| compound | case | functional | remark | result |
|---|---|---|---|---|
| Ca at the bcc Mo Σ9 (114)[1-10] symmetric tilt GB | solute swapped for a Mo atom 1.6 Å from the plane of the boundary, one per 0.84 nm² of boundary area | DFT (r2SCAN) | this method missed its lab check | segregation energy ΔE_seg from a bulk Mo substitutional site (negative if bound) -1.35 eV |
| hafnium at the coincidence-lattice interface of molybdenum (110) with the (0001) face of β-phase Si3N4 | areal solute density 1/1.05 nm⁻², commensurate 15:2 surface cells, θ = 19.5°, ε(Si3N4) = 3.6%, 1.5% | DFT (r2SCAN) | not checked against measurements; an idealized interface, with no sites tried inside the Si3N4 | ΔE_seg for the most stable segregation site, bulk Mo substitutional reference (negative = attractive) -1.29 eV |